Simulation summary

crystal, space group, case, functional, formation energy [eV]
ordered Cd0.75Zn0.25S, #38, "neutral Zn self-interstitial (Zn_i), 32-atom cell, from the pure elements", HSE, 2.6
CuCdAlS3, Cm, "neutral Cd vacancy, 36-atom cell, from the pure elements", GGA-PBEsol, 2.1